Simulation summary

Crystal & Symmetry & System & Theory & V/N [Å3/atom] \\
\hline
Sn3GeS2Se6 & P3m1 & +0.8% biaxial strain in the (0001) plane & r²SCAN+D3(BJ) & 24.8 \\
tetragonal Al$_{7}$PSb$_{6}$ & #119 & - & r²SCAN+D4 & 27.7 \\